First-principles data

Q: What does GGA-PBEsol give for the (311) surface of alpha′-InAg<sub>3</sub> in Pm-3m, cubic (7.5-Å-thick slab)?
A: The surface energy is 1.01 J/m².

Q: What does PET-OMat-S (machine-learned potential) give for the (001) surface of Sc3InN4 in Pmmn (12.7 Å film)?
A: The surface energy is 1.60 J/m².

Q: What does GGA-PBEsol give for Na2MoCl6 in P-31m?
A: The volume is 23.9 Å³ per atom.

Task: estimate the vdW-DF-C09 result for AgCu2Al in Pmmn.
Answer: energy of formation -0.10 eV per atom

Q: What does GGA-PBEsol give for Bi substituting for Mg in rock-salt MgSe in Fm-3m (1 in 16)?
A: The computed widest gap near the Fermi level is 1.792 eV and the computed gap between filled and empty levels is 0.000 eV.
Experiment gives undoped MgSe (zinc blende, F-43m) a band gap of 4.05 eV (300 K).

Q: What does MACE-MPA-0 (machine-learned potential) give for rhombohedral InSbO<sub>3</sub> in R3m, rhombohedral?
A: The lowest optical phonon at the zone centre (negative if imaginary) is 112.2 cm⁻¹.

Task: estimate the HSE result for Cd substituting for Al (next to 7 Al and 5 W) in monoclinic W-Mo-Al compound W<sub>2</sub>MoAl<sub>8</sub> in C2/m, monoclinic (sublattice concentration 1/24).
Answer: density of states within about 0.4 eV of the Fermi level 0.173 states/eV per atom

Q: What does r²SCAN give for cubic Ag-Au-Sn compound AgAuSn in F-43m, cubic?
A: The energy of formation is -0.05 eV per atom.

Q: What does r²SCAN give for Al substituting for Si in YSi2 in P6/mmm (1 in 24)?
A: The lattice constant a is 4.077 Å, the lattice constant c is 3.995 Å, the mean distance from the doped site to its 3 nearest neighbours is 2.390 Å and the change in volume per atom is 0.519 %.

Q: What does r²SCAN give for Se substituting for As in orthorhombic MgSiPAs in I2<sub>1</sub>2<sub>1</sub>2<sub>1</sub>, orthorhombic (sublattice concentration 1/10)?
A: The substitution energy is 0.50 eV.

Q: What does MS-B86bl give for the (110) surface of monoclinic In<sub>2</sub>Ti<sub>2</sub>O<sub>7</sub> (indium titanium oxide) in C2/m, monoclinic (10.4-Å-thick slab)?
A: The ionization potential is 7.00 eV.

Q: What does r²SCAN give for the (110) surface of tetragonal BeHgS<sub>2</sub> (beryllium mercury sulfide) in I-42d, tetragonal (7.7-Å-thick slab)?
A: The electron affinity is 3.94 eV.

Q: What does r²SCAN give for a neutral vacancy on the Rh sublattice in cubic Sc<sub>2</sub>Rh<sub>6</sub>B (scandium rhodium boride) in Fm-3m, cubic (supercell size: 36 atoms)?
A: The density of states within about 0.4 eV of the Fermi level is 0.729 states/eV per atom.

Task: estimate the r2SCAN+rVV10 result for orthorhombic BaPbVO<sub>4</sub> (barium lead vanadium oxide) in Cmcm, orthorhombic.
Answer: density of states within about 0.4 eV of the Fermi level 0.298 states/eV per atom, spin polarisation near the Fermi level 97.19 % and largest spin moment on one atom 0.891 μB

Q: What does r²SCAN give for Ge substituting for C (site 2 of 8) in WSi7C8 in Pm (1 in 16)?
A: The density of states within about 0.4 eV of the Fermi level is 0.156 states/eV per atom.

Task: estimate the r2SCAN+D3(BJ) result for Cl substituting for S in 2H-TaS<sub>2</sub> (sublattice concentration 1/16).
Answer: lattice constant a 3.318 Å, lattice constant c 12.17 Å, mean distance from the doped site to its 3 nearest neighbours 2.585 Å and change in volume per atom 0.532 %

Q: What does r²SCAN give for Pd substituting for Cu in orthorhombic Ag-Cu-Ni-Sn compound AgCuNiSn in Ama2, orthorhombic (sublattice concentration 1/8)?
A: The lattice constant a is 4.353 Å, the lattice constant b is 8.903 Å, the lattice constant c is 6.255 Å, the mean distance from the doped site to its 11 nearest neighbours is 2.778 Å and the change in volume per atom is 0.641 %.

Q: What does GGA-PBEsol give for monoclinic Ba<sub>2</sub>H<sub>2</sub>BrCl<sub>3</sub> in Pm, monoclinic (remark: doubtful)?
A: The hole mass (harmonic mean over directions) is 1.414 m_e.

Q: What does PET-OMat-S (machine-learned potential) give for Co6PdPt3Ni6 in Fmm2?
A: The transverse speed of sound in a polycrystal is 2.820 km/s and the elastic Debye temperature is 406.7 K.

Q: What does r²SCAN give for TaMoRh8 in Cmmm?
A: The volume is 14.3 Å³ per atom.

Task: estimate the r²SCAN result for Pb substituting for In in trigonal La-Cu-In compound LaCuIn in P31m, trigonal (sublattice concentration 1/9).
Answer: lattice constant a 7.593 Å, lattice constant c 4.267 Å, mean distance from the doped site to its 12 nearest neighbours 3.238 Å and change in volume per atom 0.571 %

Task: estimate the GGA-PBEsol result for the (10-10) surface of trigonal Mn-Ni-Ga compound MnNi<sub>3</sub>Ga<sub>2</sub> in P-3m1, trigonal (3.5-Å-thick slab).
Answer: mean distance to the nearest neighbour 2.375 Å, distance between the film's outermost nuclei 2.390 Å and shortest distance between two atoms 2.320 Å

Q: What does GGA-PBEsol give for a (11-20) film of In4NP3 (about 10 Å thick, with Sb for the outermost P)?
A: The mean distance to the nearest neighbour is 2.409 Å, the height between the outermost atoms is 9.553 Å and the distance from a replaced site to the nearest atom of the rest of the film is 2.739 Å.

Task: estimate the r²SCAN result for the (100) surface of Ni2AuCu in I-4m2 (3.7 Å film) (remark: doubtful).
Answer: work function 5.00 eV